{"formula": "Sn diffusion along the Rh(111)/Ti-terminated TiN(111) coincidence interface", "case": "matched at 16:13 surface cells, rotated by 13.9°, TiN strained by -0.4% and -0.4%", "xc": "GGA-PBEsol", "remark": "the same calculation in r2SCAN missed its lab check; an idealized interface; metastable, as the host can rebuild around the defect", "energy barrier for migration along [-101] of the pair formed by Sn on a Rh site and a Rh vacancy [eV]": 2.14, "energy barrier for migration along [1-21] of the pair formed by Sn on a Rh site and a Rh vacancy [eV]": 2.14}
{"formula": "intergranular tin diffusion along the Σ3(111)[1-10] symmetrical tilt boundary in fcc rhodium", "xc": "RPBE", "remark": "the same calculation in r2SCAN missed its lab check", "energy barrier for migration along [1-10] of the pair formed by Sn on a Rh site and a Rh vacancy [eV]": 1.62, "energy barrier for migration along [11-2] of the pair formed by Sn on a Rh site and a Rh vacancy [eV]": 1.62}